First-principles data

a free-standing (001) film of 2 cation layers cut from tetragonal (P42/nmc) HfO2, indexed on a 3.6 × 3.6 × 5.2 Å cell, with 2 H2O taken up on each face per 25 Å² cell | LDA on r2SCAN+rVV10 geometries (remark: not checked against measurements; it may have no barrier to the lower form; sensitive to the arrangement of H; only metastable) | magnitude of the vacuum-level offset between the two faces 0.44 eV
substrate-free Hf<sub>0.5</sub>Zr<sub>0.5</sub>O<sub>2</sub> film 6 cation layers thick, cut parallel to the (100) plane of the antipolar Pbca crystal, indexing cell: 10.0 × 5.2 × 5.1 Å, cation order: alternating Hf/Zr planes, H<sub>2</sub>O coverage: 3 per 27 Å² cell on each face | r2SCAN on r2SCAN+rVV10 geometries (remark: not checked against measurements; some molecules are loosely bound and turn easily; sensitive to the arrangement of H) | magnitude of the vacuum-level offset between the two faces 0.00 eV